First-principles data

When CaNiAsN (space group P4/nmm) is calculated with PBEsol+DMFT, the largest persistent d-electron local moment in the paramagnet is 0.026 Bohr magnetons, the highest instantaneous on-site magnetic moment of the d electrons is 0.797 Bohr magnetons and the quasiparticle mass enhancement is 1.055.

When a Hf substitutional on Zr (Hf<sub>Zr</sub>) (site 1 of 2) in Zr<sub>3</sub>TiN<sub>4</sub> (space group I4/mmm) (16.7% Hf) is calculated with PBEsol+DMFT, the largest persistent d-electron local moment in the paramagnet is 0.155 Bohr magnetons and the highest instantaneous on-site magnetic moment of the d electrons is 1.455 Bohr magnetons.

When V<sub>2</sub>Se<sub>3</sub> (space group P2<sub>1</sub>/m) is calculated with PBEsol+DMFT, the largest persistent d-electron local moment in the paramagnet is 0.639 Bohr magnetons, the highest instantaneous on-site magnetic moment of the d electrons is 1.973 Bohr magnetons and the quasiparticle mass enhancement is 1.680.

When the (0001) surface of Ni3AuSb8 (space group R-3) (3.6 Å film) is calculated with PBEsol+DMFT, the largest persistent d-electron local moment in the paramagnet is 0.031 Bohr magnetons, the highest instantaneous on-site magnetic moment of the d electrons is 0.953 Bohr magnetons and the quasiparticle mass enhancement is 1.055.

When a (11-20)-oriented Co<sub>4</sub>ZnGa<sub>3</sub> surface (space group R-3m) (4.0 Å film) is calculated with PBEsol+DMFT, the largest persistent d-electron local moment in the paramagnet is 0.780 Bohr magnetons, the highest instantaneous on-site magnetic moment of the d electrons is 1.533 Bohr magnetons and the quasiparticle mass enhancement is 2.269.

We ran PBEsol+DMFT on Mo4GaS8 (space group F-43m) and found that its largest persistent d-electron local moment in the paramagnet is 0.245 Bohr magnetons and its highest instantaneous on-site magnetic moment of the d electrons is 1.707 Bohr magnetons.

We ran PBEsol+DMFT on VWTaC<sub>3</sub> (space group P3m1) and found that its largest persistent d-electron local moment in the paramagnet is 0.204 Bohr magnetons and its highest instantaneous on-site magnetic moment of the d electrons is 1.773 Bohr magnetons.

We ran PBEsol+DMFT on a Ti substitutional on Ga (Ti<sub>Ga</sub>) in Heusler Co<sub>2</sub>MnGa (1 in 8) and found that its largest persistent d-electron local moment in the paramagnet is 3.394 Bohr magnetons and its highest instantaneous on-site magnetic moment of the d electrons is 3.581 Bohr magnetons.

When a vanadium substitutional on In in Cu3Au-type Ni<sub>3</sub>In (1 in 8) is calculated with PBEsol+DMFT, the largest persistent d-electron local moment in the paramagnet is 0.170 Bohr magnetons and the highest instantaneous on-site magnetic moment of the d electrons is 1.897 Bohr magnetons.

We ran PBEsol+DMFT on a La substitutional on Ba (La<sub>Ba</sub>) (site 2 of 2) in Ba<sub>2</sub>NiP (space group R3m) (1 in 14) and found that its largest persistent d-electron local moment in the paramagnet is 0.070 Bohr magnetons and its highest instantaneous on-site magnetic moment of the d electrons is 0.931 Bohr magnetons.

We ran PBEsol+DMFT on Al_Fe in FeIrPt6 (space group No. 12) (site fraction 1/4) and found that its largest persistent d-electron local moment in the paramagnet is 2.864 Bohr magnetons and its highest instantaneous on-site magnetic moment of the d electrons is 3.021 Bohr magnetons.

When Pt substituting for Ni in Ba3Ni2O6 (space group I4/mmm) (1 in 8) is calculated with PBEsol+DMFT, the largest persistent d-electron local moment in the paramagnet is 1.246 Bohr magnetons and the highest instantaneous on-site magnetic moment of the d electrons is 1.616 Bohr magnetons.

When SrCaCu2O4 (space group I4/mmm) is calculated with PBEsol+DMFT, the largest persistent d-electron local moment in the paramagnet is 0.208 Bohr magnetons, the highest instantaneous on-site magnetic moment of the d electrons is 0.777 Bohr magnetons and the quasiparticle mass enhancement is 1.881.

When K<sub>4</sub>Hf<sub>3</sub>TiS<sub>8</sub> (space group R-3m) is calculated with PBEsol+DMFT, the largest persistent d-electron local moment in the paramagnet is 1.201 Bohr magnetons, the highest instantaneous on-site magnetic moment of the d electrons is 1.837 Bohr magnetons and the quasiparticle mass enhancement is 1.740.

When W<sub>2</sub>MoS<sub>6</sub> (space group P1) is calculated with PBEsol+DMFT, the largest persistent d-electron local moment in the paramagnet is 0.056 Bohr magnetons and the highest instantaneous on-site magnetic moment of the d electrons is 1.724 Bohr magnetons.

We ran PBEsol+DMFT on a neutral C vacancy (Vac<sub>C</sub>) in Zr<sub>2</sub>VCN<sub>2</sub> (space group P3m1) (24-atom cell) and found that its largest persistent d-electron local moment in the paramagnet is 0.554 Bohr magnetons and its highest instantaneous on-site magnetic moment of the d electrons is 1.891 Bohr magnetons.

We ran PBEsol+DMFT on an O substitutional on B (O<sub>B</sub>) in CrB-type NiB (25% O) and found that its largest persistent d-electron local moment in the paramagnet is 0.168 Bohr magnetons and its highest instantaneous on-site magnetic moment of the d electrons is 1.055 Bohr magnetons.

We ran PBEsol+DMFT on HfPdSi (space group P-62m) and found that its largest persistent d-electron local moment in the paramagnet is 0.018 Bohr magnetons, its highest instantaneous on-site magnetic moment of the d electrons is 0.799 Bohr magnetons and its quasiparticle mass enhancement is 1.009.

When a N substitutional on O (N<sub>O</sub>) (next to 2 Al, 1 Fe and 1 Mg) in MgFeAlO<sub>4</sub> (space group Imma) (1 in 16) is calculated with PBEsol+DMFT, the largest persistent d-electron local moment in the paramagnet is 4.723 Bohr magnetons and the highest instantaneous on-site magnetic moment of the d electrons is 4.748 Bohr magnetons.

When a sheet of TiTe2 (space group P63mc) (1 layer) is calculated with PBEsol+DMFT, the largest persistent d-electron local moment in the paramagnet is 0.115 Bohr magnetons, the highest instantaneous on-site magnetic moment of the d electrons is 1.532 Bohr magnetons and the quasiparticle mass enhancement is 1.164.

When Sc<sub>4</sub>RuZnGa<sub>2</sub> (space group R-3m) is calculated with PBEsol+DMFT, the largest persistent d-electron local moment in the paramagnet is 0.042 Bohr magnetons, the highest instantaneous on-site magnetic moment of the d electrons is 1.474 Bohr magnetons and the quasiparticle mass enhancement is 1.021.

When Cr substituting for Ta in Ta2O5 (space group Cmmm) (1 in 8) is calculated with PBEsol+DMFT, the largest persistent d-electron local moment in the paramagnet is 1.072 Bohr magnetons and the highest instantaneous on-site magnetic moment of the d electrons is 1.825 Bohr magnetons.

We ran PBEsol+DMFT on Cu<sub>2</sub>Co<sub>2</sub>TiSnSe<sub>8</sub> (space group C2/m) and found that its largest persistent d-electron local moment in the paramagnet is 0.186 Bohr magnetons, its highest instantaneous on-site magnetic moment of the d electrons is 1.456 Bohr magnetons and its quasiparticle mass enhancement is 1.246.

When KFe<sub>2</sub>Se<sub>3</sub> (space group Cmcm) is calculated with PBEsol+DMFT, the largest persistent d-electron local moment in the paramagnet is 0.765 Bohr magnetons, the highest instantaneous on-site magnetic moment of the d electrons is 1.987 Bohr magnetons and the quasiparticle mass enhancement is 1.897.